DFT results

Crystal & System & Functional & Remark & Al 2p3/2 core-electron binding energy (CEBE) from the adsorbate-free substrate's vacuum level on a scale anchored to one measured line [eV] \\
\hline
clean a-Al2O3 slab & surface Al atom (bonded to 5 O; 2.4 Å below the adsorbate-free surface's top heavy atom) beside intact adsorbed HfCl4, coverage 0.90 per nm² & HSE06 ΔSCF on r²SCAN+rVV10 geometries & its lab check passed, but had no case like this; one small patch, and a learned potential made the glass; its calibration, in a metal, may not carry over; at best metastable, as a reacted form is lower & 80.28 \\